Simulation summary

B2CS [P-4m2] was studied in r2SCAN meta-GGA, where its ΔH_f equals -0.18 eV atom⁻¹.

Within DFT (PBE), CaRh2Si2 [I4/mmm] is found to have an average volume per atom of 16.9 Å³/atom.

Ac2NiCoO6 [R-3, #148] was studied in PBE+U, where its density equals 8.96 g cm⁻³.

AcSbSiO6 [P312, #149] was studied in r2SCAN meta-GGA, where its calculated electronic band gap equals 4.43 eV.

Mn2FeCl6 [Pbcn, #60] was studied in r²SCAN+U+rVV10, where its density equals 3.27 g cm⁻³ and its E_hull (compound itself excluded from the hull) equals 15 meV/atom.

neptunium disilicide (NpSi2) [I4_1/amd, #141] was studied in r2SCAN meta-GGA, where its largest site-resolved magnetic moment equals 3.60 μB, its magnetic polarization J equals 0.00 T, its Fermi-level spin polarization magnitude equals 0.0 % and its E(lowest non-FM order) − E(FM) equals -93 meV per magnetic atom.

CsGaBr3 [Fm-3m, #225] was studied in rev-vdW-DF2, where its ΔH_f equals -1.22 eV atom⁻¹.

LaPrN2 [P3m1] was studied in HSE06 hybrid DFT (remark: 4f levels left out), where its calculated electronic band gap equals 2.41 eV.